Computed values

hydroxylated bixbyite In2O3(111), OH_br density = 3.4 nm⁻² (br = bridging), reaction O-H* + O-InMe(dmp)* → (O)2In(dmp)* + CH4 (later ligand exchange; following O-H* + InMe2(dmp) → O-InMe(dmp)* + CH4; the grafted In is bonded to one O and one OH of the surface; dmp = 3-dimethylaminopropyl), in-plane supercell area 1.78 nm² by transition-state theory on RPBE//r2SCAN+rVV10 (remark: r2SCAN+rVV10 missed its lab check on barriers; a lower path may exist; may be largely strain; this method's largest rise lies between other states) → log10 of the rate constant in s⁻¹ at 100 °C -4.2, log10 of the rate constant in s⁻¹ at 200 °C -0.4, log10 of the rate constant in s⁻¹ at 300 °C 2.1, log10 of the rate constant in s⁻¹ at 400 °C 3.8
amorphous Al2O3 on amorphous In3GaZn2O8, Al atom (bonded to 5 O at 1.75 to 1.91 Å; 2.3 Å from the defect's centre; 5.3 Å into the amorphous Al2O3 from the interface) at interstitial H (charge +1; 3.6 Å into the amorphous Al2O3 from the interface) in a stack by r2SCAN ΔSCF on HSE06 geometries (remark: atoms' shifts narrowly missed their lab check; one small model of the interface; includes a wider rearrangement of the stack; the frozen core made Al's shifts 12% off in test molecules) → Al 2p binding energy shift relative to the average inside the defect-free amorphous Al2O3 0.12 eV
molybdenum phosphide in No. 187, Sc diffusing by the vacancy mechanism, occupying the Mo lattice site, associated with a missing Mo atom by r2SCAN meta-GGA (remark: not checked against measurements; a structure wasn't relaxed in its final electronic state; activation energies built on it missed their lab check) → activation energy for migration within the (001) plane 3.98 eV, upper-bound activation energy for migration in three dimensions 5.39 eV, highest transition-state energy among the impurity hops, referenced to the ground-state impurity–vacancy complex 2.08 eV
polar orthorhombic (Pca21) HfO2 with Si on 6.25% of the cation sites and Ti on 6.25% of the cation sites, stress-free, one quasi-random Hf28Si2Ti2O64 cell by r2SCAN+rVV10 (remark: the polar phase is strongly distorted) → average effective coordination number of O 2.9, average bond length l_av of O 2.057 angstrom
the gas-phase dissociative ionization e⁻ + Pd(OH)(hfac) → Pd(OH) + hfac⁺ (rearranged) + 2 e⁻, hfac: hexafluoroacetylacetonato by PBE0-D3(BJ)//ωB97X-D3(BJ) (remark: not checked against measurements) → minimum energy thermochemically required for the reaction at 0 K 13.06 eV
the reaction AlH(CH3)2* + CuCl* → AlH(CH3)2Cl* + Cu* on Al/Cu-terminated η2-CuAl(001) (axes b < c < a) by RPBE//rev-vdW-DF2 (remark: this method puts whole depositions too far uphill) → reaction energy relative to isolated adsorbed species, without coadsorbate interactions 0.09 eV
added boron atom in amorphous Ta4N5, averaged over cells, excluding ZPE by r2SCAN meta-GGA (remark: not checked against measurements; the chain of hops may not join up in DFT; for H in metallic glasses such barriers are mostly above the measured ones; a learned potential made the glass) → activation energy of permeation per B atom, w.r.t. α-rhombohedral B 2.52 eV
CH3CH2OH adsorbed on Rh(111) with a precoverage of 3.0 PF3 nm⁻², slab cell with a surface area of 1.01 nm² by rev-vdW-DF2 → shortest O-Rh distance (adsorbate O, surface Rh) 2.24 angstrom, longest carbon-hydrogen bond length in the adsorbate 1.11 angstrom, length of the C–C bond in the adsorbed state 1.51 angstrom, C–O bond distance in the adsorbate 1.47 angstrom, O–H bond distance in the adsorbate 0.98 angstrom